Computed values

| compound | space group | theory | ΔE$_{mix}$ vs. C2/m TaP$_{2}$ and C2/m TaAs$_{2}$ [meV per atom] |
|---|---|---|---|
| Ta$_{2}$As$_{3}$P | P1, no. 1 | HISS | 9.419 |